Calculated properties

Q: What does r2SCAN on HSE06 geometries give for Zn on Al's site next to Zn on Al's site in wurtzite AlN (P63mc) (charge 0, spin 1, about Cs symmetry, nucleus: Al with 4 N at 1.87 to 1.90 Å, 4.38 Å from the atom with the most spin, mean of 2 alike) (remark: sensitive to the k-mesh; the isotropic part lacks core polarization)?
A: The ²⁷Al Fermi contact coupling A$_{iso}$ is -11.4 MHz and the b(²⁷Al) = (A$_∥$ − A$_{iso}$)/2 is 0.42 MHz.